First-principles data

1. C (Fd-3m, No. 227), substitutional Mo (Mo_C), +2 charge state, Mo displaced from the lattice site on relaxation, without phonon–carrier scattering: PBEsol (partly with r2SCAN force constants) + T-matrix and Boltzmann transport (remark: the same calculation in r2SCAN missed its lab check on dopants that give free carriers; from a small supercell, whose images affect the defect strongly) defect concentration at which κ_latt(300 K) is 10% below its defect-free value 8.8e+17 cm⁻³, defect concentration at which κ_latt(300 K) is 50% below its defect-free value 1.3e+19 cm⁻³
2. ZnInGaO4 (R3m, No. 160), Sb replacing Zn (Sb_Zn), ordered model, q = +2, 1 unpaired electron(s), no phonon–free-carrier scattering, direction-averaged: PBEsol (partly with r2SCAN force constants) + T-matrix and Boltzmann transport (remark: the same calculation in r2SCAN missed its lab check on dopants that give free carriers; the defect's scattering is probably a little low; leaves out scattering by the defect's spin or reorientation; the real, disordered material conducts heat much less well) defect concentration at which κ_latt(300 K) is 10% below its defect-free value 1.5e+19 cm⁻³, defect concentration at which κ_latt(300 K) is 50% below its defect-free value 3e+20 cm⁻³
3. zinc-blende Ge0.5Si0.5, Na replacing Si (Na_Si), ordered approximant, zero net defect charge, unpaired electrons: 1: HSE06 (partly with r2SCAN force constants) + T-matrix and Boltzmann transport (remark: the same calculation in r2SCAN missed its lab check; leaves out scattering by the defect's spin or reorientation; may not be converged in the phonon mesh; the change in the bonds probably reaches beyond the atoms calculated; rough, as its spin state depends on the k-points; the real, disordered material conducts heat much less well; rough, as an atom is too loosely held to be harmonic) defect concentration at which κ_latt(300 K) is 10% below its defect-free value 1.7e+18 cm⁻³, defect concentration at which κ_latt(300 K) is 50% below its defect-free value 2.2e+19 cm⁻³
4. 4H-SiC (P63mc, No. 186), K replacing C (K_C), 4H, C(h) site, charge state +1, 2 unpaired electrons, free-carrier scattering neglected, directionally averaged: r2SCAN + T-matrix and Boltzmann transport (remark: this method missed its lab check on dopants that give free carriers; the defect's scattering is probably a little low; leaves out scattering by the defect's spin or reorientation) defect concentration at which κ_latt(300 K) is 10% below its defect-free value 2e+18 cm⁻³, defect concentration at which κ_latt(300 K) is 50% below its defect-free value 5.3e+19 cm⁻³